Relaxed structures from a DFT study of interstitial Cl at the perfect screw dislocation in Si (Fd-3m)

They can include metastable forms and reference structures, such as a clean host or a free molecule. Learned potentials proposed many of the starting structures, and made any amorphous part.

The defect in the dipole's cell (ClSi576, charge -1), relaxed in r2SCAN:
577
Lattice="20.3435 -18.8596 1.9249 19.8426 18.8596 -1.9245 0 0 15.3992" pbc="T T T"
Si 28.892 9.814 -0.951
Si 13.286 8.97 -0.699
Si 26.66 9.065 -0.736
Si 13.278 6.613 -0.632
Si 15.508 9.769 -0.557
Si 24.417 13.01 -0.578
Si 17.763 5.874 -0.467
Si 24.441 5.92 -0.536
Si 19.981 6.681 -0.456
Si 19.977 9.037 -0.498
Si 22.198 9.843 -0.539
Si 15.512 12.125 -0.526
Si 22.195 12.202 -0.488
Si 17.73 12.931 -0.449
Si 17.788 3.521 -0.326
Si 17.712 15.286 -0.315
Si 19.921 16.104 -0.294
Si 13.565 -0.452 0.048
Si 15.73 0.363 -0.033
Si 32.506 0.358 -0.022
Si 39.056 0.386 0.005
Si 19.848 18.455 -0.046
Si 5.595 0.444 0.083
Si 24.639 -3.508 0.388
Si 13.502 -2.811 0.362
Si 5.482 2.788 0.363
Si 34.539 3.484 0.409
Si 26.86 -2.702 0.542
Si 11.316 -3.699 0.648
Si 28.734 0.578 0.608
Si 32.318 2.681 0.563
Si 7.714 3.51 0.611
Si 11.306 -6.019 0.723
Si 7.708 5.884 0.703
Si 29.147 -6.672 0.837
Si 30.014 6.673 0.86
Si 30.02 9.032 0.929
Si 9.055 -6.686 1.047
Si 9.924 6.65 1.049
Si 9.927 9.012 0.966
Si 31.374 -5.942 1.198
Si 27.76 6.01 1.177
Si 12.168 9.744 1.193
Si 25.547 9.851 1.233
Si 31.391 -3.581 1.311
Si 12.2 2.681 1.347
Si 27.738 3.691 1.276
Si 14.409 5.843 1.338
Si 25.547 12.215 1.297
Si 6.767 -2.662 1.377
Si 16.633 6.642 1.433
Si 23.322 6.706 1.397
Si 16.632 8.997 1.383
Si 23.32 9.063 1.368
Si 18.852 9.802 1.426
Si 14.396 12.897 1.393
Si 4.55 -3.486 1.498
Si 33.613 -2.817 1.539
Si 25.554 2.792 1.535
Si 14.422 3.486 1.487
Si 21.102 5.902 1.475
Si 18.848 12.157 1.469
Si 21.064 12.966 1.46
Si 10.282 -0.548 1.605
Si 18.909 2.735 1.631
Si 21.12 3.546 1.605
Si 21.039 15.32 1.601
Si 25.485 0.432 1.843
Si 33.561 -0.476 1.884
Si 16.775 -0.433 1.948
Si 23.322 -0.386 1.914
Si 2.196 0.418 1.907
Si 12.401 0.356 1.883
Si 18.98 0.385 1.891
Si 35.756 0.363 1.937
Si 6.675 -0.338 2.029
Si 19.154 -16.123 2.188
Si 21.365 -15.305 2.207
Si 21.272 -3.543 2.205
Si 16.829 -2.785 2.184
Si 23.482 -2.728 2.248
Si 21.343 -12.95 2.338
Si 19.086 -6.701 2.339
Si 21.304 -5.896 2.347
Si 14.617 -3.588 2.292
Si 35.666 2.707 2.283
Si 4.357 3.576 2.289
Si 16.883 -12.215 2.384
Si 23.562 -12.147 2.411
Si 16.874 -9.858 2.431
Si 23.563 -9.79 2.44
Si 19.095 -9.056 2.384
Si 14.63 -5.943 2.424
Si 14.66 -13.016 2.479
Si 25.79 -6.629 2.509
Si 10.154 -2.77 2.516
Si 12.412 -9.088 2.63
Si 25.785 -8.984 2.575
Si 12.415 -6.739 2.635
Si 28.042 -3.494 2.578
Si 31.148 3.506 2.598
Si 28.027 -5.864 2.7
Si 8.812 2.867 2.657
Si 31.148 5.867 2.719
Si 8.708 0.561 2.934
Si 28.892 9.835 2.906
Si 7.936 -5.864 3.036
Si 28.737 0.622 3.016
Si 11.059 5.846 3.042
Si 32.526 -6.77 3.115
Si 28.892 2.932 3.144
Si 26.658 9.088 3.142
Si 7.946 -3.496 3.156
Si 30.253 -2.774 3.219
Si 11.061 3.482 3.185
Si 13.287 6.622 3.227
Si 26.65 6.737 3.152
Si 13.289 8.979 3.161
Si 24.431 5.939 3.324
Si 15.513 9.769 3.295
Si 22.195 9.837 3.308
Si 15.515 12.123 3.326
Si 24.413 13 3.261
Si 24.434 3.584 3.449
Si 17.756 5.867 3.382
Si 19.976 6.676 3.391
Si 19.974 9.032 3.351
Si 22.192 12.194 3.359
Si 17.731 12.932 3.403
Si 34.737 -3.609 3.454
Si 3.402 -2.717 3.479
Si 15.559 2.699 3.471
Si 17.776 3.511 3.52
Si 17.714 15.287 3.538
Si 36.945 -2.792 3.554
Si 22.227 2.769 3.556
Si 19.922 16.104 3.562
Si 3.244 -0.377 3.821
Si 20.077 -0.405 3.848
Si 36.906 -0.439 3.807
Si 26.701 -0.342 3.753
Si 15.603 0.357 3.826
Si 22.259 0.418 3.815
Si 39.103 0.384 3.847
Si 19.853 18.454 3.836
Si 13.378 -0.457 3.93
Si 5.408 0.439 3.9
Si 32.514 0.365 3.873
Si 22.491 -16.093 4.106
Si 17.944 -3.571 4.124
Si 20.153 -2.756 4.098
Si 18.037 -15.342 4.151
Si 24.627 -3.493 4.232
Si 13.489 -2.801 4.211
Si 30.399 -0.556 4.152
Si 5.469 2.797 4.214
Si 18.007 -12.986 4.288
Si 24.684 -12.93 4.338
Si 20.226 -12.179 4.274
Si 20.218 -9.823 4.311
Si 15.752 -6.725 4.337
Si 22.434 -6.661 4.296
Si 17.97 -5.925 4.258
Si 34.526 3.493 4.263
Si 13.538 -12.233 4.449
Si 15.756 -9.081 4.372
Si 22.441 -9.019 4.35
Si 24.656 -5.854 4.389
Si 26.845 -2.672 4.355
Si 32.307 2.686 4.413
Si 26.907 -12.151 4.506
Si 13.537 -9.882 4.51
Si 26.91 -9.796 4.515
Si 11.258 -3.523 4.463
Si 7.655 3.684 4.496
Si 11.266 -5.897 4.56
Si 7.668 6.002 4.568
Si 29.151 -6.69 4.683
Si 30.015 6.671 4.705
Si 29.141 -9.049 4.761
Si 9.932 9.02 4.815
Si 30.019 9.031 4.775
Si 9.05 -6.662 4.905
Si 9.921 6.663 4.893
Si 31.404 -6.028 5.01
Si 27.783 5.944 5.042
Si 31.426 -3.706 5.078
Si 27.767 3.591 5.135
Si 12.166 9.757 5.056
Si 25.529 9.88 5.089
Si 6.776 -2.694 5.197
Si 12.211 2.65 5.228
Si 14.409 5.831 5.194
Si 16.633 8.994 5.236
Si 23.312 9.071 5.222
Si 25.532 12.231 5.154
Si 14.397 12.898 5.243
Si 4.555 -3.503 5.336
Si 14.431 3.469 5.346
Si 21.093 5.908 5.327
Si 16.633 6.637 5.287
Si 23.309 6.715 5.253
Si 18.855 9.801 5.278
Si 18.853 12.158 5.32
Si 21.072 12.969 5.31
Si 33.612 -2.821 5.374
Si 25.553 2.802 5.377
Si 8.689 0.535 5.455
Si 18.899 2.737 5.48
Si 21.108 3.554 5.459
Si 21.049 15.325 5.451
Si 25.595 0.453 5.649
Si 33.671 -0.465 5.701
Si 6.571 -0.371 5.736
Si 23.399 -0.377 5.749
Si 18.957 0.386 5.726
Si 16.77 -0.435 5.757
Si 2.209 0.416 5.809
Si 35.836 0.36 5.774
Si 12.3 0.326 5.878
Si 19.168 -16.126 6.037
Si 16.821 -2.784 6.027
Si 21.377 -15.313 6.055
Si 14.612 -3.592 6.138
Si 21.275 -3.536 6.056
Si 23.487 -2.72 6.099
Si 35.677 2.7 6.119
Si 4.357 3.575 6.146
Si 21.351 -12.957 6.187
Si 16.882 -12.21 6.236
Si 19.096 -9.051 6.237
Si 19.088 -6.696 6.193
Si 21.307 -5.891 6.198
Si 14.661 -13.011 6.336
Si 23.569 -12.155 6.261
Si 16.875 -9.853 6.283
Si 23.562 -9.8 6.289
Si 25.783 -6.658 6.35
Si 14.63 -5.945 6.266
Si 25.79 -9.02 6.417
Si 12.407 -6.725 6.438
Si 28.006 -3.516 6.384
Si 8.819 2.756 6.365
Si 31.123 3.493 6.442
Si 12.407 -9.081 6.453
Si 28.01 -5.88 6.536
Si 10.162 -2.878 6.509
Si 30.375 -0.594 6.639
Si 31.134 5.861 6.567
Si 10.266 -0.572 6.785
Si 28.89 9.826 6.752
Si 7.919 -5.857 6.896
Si 30.253 -2.901 6.912
Si 11.042 5.846 6.885
Si 32.522 -6.754 6.98
Si 7.915 -3.493 7.036
Si 28.891 2.817 7.031
Si 11.028 3.479 7.007
Si 26.64 6.753 6.971
Si 13.286 8.97 7.011
Si 26.652 9.095 6.975
Si 13.279 6.613 7.075
Si 15.509 9.767 7.145
Si 24.417 13.01 7.127
Si 17.763 5.875 7.238
Si 24.43 5.939 7.168
Si 19.982 6.682 7.249
Si 19.977 9.038 7.206
Si 22.198 9.845 7.165
Si 15.512 12.124 7.176
Si 22.195 12.203 7.215
Si 34.735 -3.609 7.29
Si 3.422 -2.72 7.325
Si 15.578 2.705 7.333
Si 24.434 3.586 7.297
Si 17.73 12.929 7.253
Si 36.94 -2.791 7.406
Si 22.226 2.77 7.401
Si 17.789 3.521 7.38
Si 17.712 15.284 7.386
Si 19.921 16.103 7.408
Si 26.598 -0.384 7.642
Si 32.4 0.32 7.565
Si 22.262 0.416 7.635
Si 3.373 -0.376 7.687
Si 20.063 -0.404 7.684
Si 36.899 -0.442 7.673
Si 15.732 0.364 7.674
Si 39.08 0.386 7.707
Si 19.849 18.453 7.664
Si 13.567 -0.45 7.751
Si 5.596 0.444 7.785
Si 28.703 0.57 7.774
Si 20.149 -2.754 7.947
Si 22.489 -16.091 7.969
Si 18.042 -15.339 7.994
Si 17.938 -3.566 7.973
Si 18.011 -12.985 8.134
Si 20.229 -12.18 8.119
Si 22.432 -6.667 8.145
Si 17.964 -5.921 8.108
Si 24.625 -3.512 8.076
Si 13.503 -2.809 8.064
Si 5.483 2.788 8.064
Si 34.522 3.471 8.094
Si 24.686 -12.93 8.198
Si 20.219 -9.825 8.159
Si 15.751 -9.08 8.223
Si 22.44 -9.023 8.198
Si 15.744 -6.723 8.189
Si 24.654 -5.869 8.232
Si 26.842 -2.701 8.198
Si 32.303 2.644 8.219
Si 13.523 -12.224 8.298
Si 11.317 -3.696 8.349
Si 7.715 3.511 8.312
Si 26.902 -12.133 8.404
Si 13.522 -9.861 8.357
Si 26.907 -9.784 8.391
Si 11.307 -6.014 8.424
Si 7.708 5.886 8.403
Si 29.146 -6.685 8.523
Si 29.144 -9.045 8.611
Si 30.015 6.678 8.555
Si 30.021 9.036 8.628
Si 9.055 -6.677 8.749
Si 9.924 6.653 8.749
Si 9.926 9.017 8.666
Si 31.376 -5.955 8.855
Si 31.399 -3.601 8.901
Si 27.747 3.698 8.936
Si 27.762 6.016 8.87
Si 12.16 9.766 8.894
Si 25.547 9.854 8.95
Si 12.201 2.682 9.05
Si 14.409 5.846 9.044
Si 25.548 12.217 9.007
Si 6.767 -2.662 9.079
Si 16.633 6.644 9.137
Si 23.322 6.71 9.108
Si 16.63 8.999 9.086
Si 23.32 9.066 9.074
Si 18.851 9.804 9.13
Si 14.388 12.905 9.089
Si 4.55 -3.487 9.201
Si 33.609 -2.824 9.212
Si 25.562 2.804 9.216
Si 14.422 3.488 9.191
Si 21.104 5.903 9.182
Si 18.846 12.158 9.172
Si 21.063 12.967 9.163
Si 10.282 -0.547 9.306
Si 18.913 2.735 9.337
Si 21.125 3.548 9.317
Si 21.036 15.32 9.305
Si 33.537 -0.476 9.475
Si 25.488 0.443 9.504
Si 23.327 -0.383 9.608
Si 2.196 0.417 9.613
Si 12.401 0.358 9.585
Si 18.985 0.386 9.608
Si 35.741 0.361 9.594
Si 16.779 -0.432 9.657
Si 6.675 -0.337 9.732
Si 19.159 -16.123 9.888
Si 21.368 -15.305 9.908
Si 21.275 -3.542 9.904
Si 16.83 -2.784 9.888
Si 23.486 -2.725 9.943
Si 21.344 -12.951 10.038
Si 19.086 -6.701 10.04
Si 21.305 -5.895 10.047
Si 14.618 -3.588 9.994
Si 35.653 2.702 9.969
Si 4.358 3.577 9.99
Si 16.878 -12.22 10.081
Si 23.562 -12.149 10.111
Si 16.872 -9.861 10.13
Si 23.561 -9.792 10.139
Si 19.094 -9.057 10.084
Si 14.631 -5.942 10.125
Si 14.654 -13.025 10.172
Si 25.784 -6.637 10.202
Si 28.014 -3.52 10.234
Si 10.154 -2.769 10.218
Si 28.741 0.592 10.182
Si 12.413 -9.086 10.329
Si 25.782 -8.99 10.272
Si 12.416 -6.738 10.336
Si 31.156 3.49 10.254
Si 28.021 -5.883 10.385
Si 8.812 2.869 10.358
Si 31.15 5.853 10.407
Si 8.708 0.563 10.635
Si 28.895 9.828 10.608
Si 7.936 -5.863 10.74
Si 11.058 5.852 10.742
Si 32.51 -6.739 10.811
Si 30.256 -2.886 10.806
Si 28.919 2.85 10.756
Si 7.946 -3.494 10.859
Si 11.06 3.486 10.885
Si 13.283 6.635 10.928
Si 26.669 6.706 10.865
Si 13.281 8.997 10.862
Si 26.667 9.067 10.85
Si 24.443 5.928 11.027
Si 15.508 9.778 10.995
Si 22.194 9.838 11.013
Si 15.506 12.133 11.026
Si 24.412 13.001 10.967
Si 34.726 -3.601 11.139
Si 30.492 -0.582 11.108
Si 17.757 5.867 11.084
Si 19.977 6.676 11.095
Si 19.974 9.032 11.053
Si 22.192 12.195 11.061
Si 17.724 12.938 11.103
Si 36.934 -2.788 11.25
Si 3.4 -2.717 11.182
Si 15.562 2.698 11.173
Si 17.778 3.512 11.224
Si 24.462 3.573 11.153
Si 17.702 15.294 11.238
Si 26.789 -0.348 11.344
Si 22.25 2.765 11.26
Si 19.912 16.107 11.261
Si 3.243 -0.377 11.526
Si 36.864 -0.436 11.496
Si 15.603 0.356 11.53
Si 22.303 0.415 11.532
Si 32.557 0.381 11.498
Si 39.074 0.383 11.545
Si 19.834 18.456 11.533
Si 13.378 -0.458 11.631
Si 20.109 -0.403 11.558
Si 5.407 0.44 11.602
Si 22.491 -16.093 11.808
Si 18.029 -15.345 11.846
Si 17.952 -3.57 11.826
Si 20.164 -2.755 11.801
Si 24.643 -3.488 11.924
Si 13.489 -2.802 11.912
Si 5.469 2.798 11.915
Si 18.003 -12.988 11.985
Si 24.685 -12.929 12.039
Si 20.224 -12.18 11.973
Si 20.219 -9.822 12.011
Si 22.442 -9.017 12.05
Si 15.755 -6.726 12.037
Si 22.439 -6.658 11.995
Si 17.973 -5.925 11.959
Si 26.869 -2.668 12.029
Si 34.518 3.487 11.956
Si 13.537 -12.239 12.143
Si 15.756 -9.083 12.071
Si 24.664 -5.851 12.086
Si 32.29 2.689 12.095
Si 26.909 -12.147 12.207
Si 13.537 -9.886 12.208
Si 26.911 -9.791 12.215
Si 11.258 -3.525 12.164
Si 7.655 3.686 12.197
Si 11.266 -5.9 12.26
Si 7.668 6.006 12.268
Si 29.144 -6.678 12.383
Si 30.024 6.645 12.401
Si 29.141 -9.039 12.461
Si 9.93 9.03 12.516
Si 30.02 9.011 12.473
Si 9.051 -6.668 12.607
Si 9.921 6.671 12.594
Si 31.386 -5.978 12.712
Si 27.817 5.852 12.736
Si 31.414 -3.636 12.78
Si 27.835 3.462 12.845
Si 12.158 9.785 12.757
Si 25.534 9.869 12.788
Si 6.775 -2.694 12.898
Si 12.21 2.651 12.926
Si 14.408 5.833 12.889
Si 16.631 8.997 12.932
Si 23.317 9.063 12.922
Si 25.535 12.223 12.854
Si 14.389 12.908 12.946
Si 4.555 -3.502 13.038
Si 14.429 3.471 13.043
Si 21.099 5.904 13.027
Si 16.631 6.639 12.984
Si 23.317 6.706 12.953
Si 18.852 9.804 12.976
Si 18.85 12.16 13.017
Si 21.069 12.971 13.009
Si 33.614 -2.822 13.074
Cl 29.569 -0.016 13.096
Si 25.592 2.775 13.076
Si 21.046 15.327 13.148
Si 8.689 0.535 13.155
Si 18.907 2.735 13.179
Si 21.12 3.549 13.158
Si 25.739 0.434 13.338
Si 33.6 -0.477 13.399
Si 6.571 -0.37 13.436
Si 18.968 0.383 13.425
Si 16.778 -0.436 13.455
Si 23.497 -0.377 13.453
Si 2.196 0.417 13.508
Si 35.782 0.36 13.47
Si 12.297 0.325 13.576
Si 19.158 -16.126 13.734
Si 16.824 -2.786 13.726
Si 21.371 -15.314 13.754
Si 14.613 -3.594 13.837
Si 21.294 -3.531 13.757
Si 23.515 -2.719 13.802
Si 35.663 2.702 13.819
Si 4.354 3.576 13.845
Si 21.349 -12.958 13.886
Si 16.879 -12.213 13.934
Si 19.097 -9.051 13.936
Si 19.093 -6.694 13.893
Si 21.314 -5.887 13.899
Si 14.656 -13.015 14.033
Si 23.568 -12.153 13.96
Si 16.875 -9.855 13.982
Si 23.564 -9.797 13.989
Si 14.63 -5.949 13.965
Si 25.792 -9.014 14.118
Si 12.407 -6.732 14.138
Si 25.786 -6.651 14.053
Si 27.998 -3.5 14.103
Si 8.819 2.757 14.064
Si 12.406 -9.09 14.152
Si 28.013 -5.87 14.242
Si 10.162 -2.879 14.208
Si 31.128 3.471 14.167
Si 31.134 5.846 14.275
Si 10.265 -0.573 14.483
Si 7.92 -5.861 14.596
Si 11.042 5.847 14.583
Si 32.504 -6.716 14.69
Si 7.915 -3.497 14.735
Si 30.256 -2.947 14.689
Si 11.028 3.479 14.705
Si 26.658 6.712 14.653
Si 28.928 2.738 14.84
Si 34.724 -3.6 15.003
Si 3.419 -2.717 15.023
Si 15.578 2.704 15.028
Si 24.454 3.564 14.993
Si 36.931 -2.785 15.109
Si 30.434 -0.671 15.083
Si 22.24 2.762 15.097
Si 22.297 0.409 15.321
Si 3.371 -0.375 15.382
Si 20.085 -0.405 15.375
Si 26.685 -0.379 15.428
Si 36.864 -0.436 15.376
Si 20.156 -2.755 15.643
Si 22.485 -16.09 15.667
Si 18.034 -15.342 15.693
Si 17.943 -3.565 15.671
Si 18.007 -12.987 15.833
Si 20.226 -12.181 15.818
Si 22.436 -6.665 15.846
Si 17.965 -5.922 15.806
Si 24.686 -12.928 15.897
Si 20.22 -9.825 15.859
Si 15.75 -9.082 15.922
Si 22.442 -9.021 15.898
Si 15.745 -6.725 15.887
Si 24.659 -5.865 15.937
Si 13.523 -12.232 16
Si 26.902 -12.13 16.104
Si 13.521 -9.867 16.058
Si 26.908 -9.779 16.093
Si 29.144 -9.036 16.315
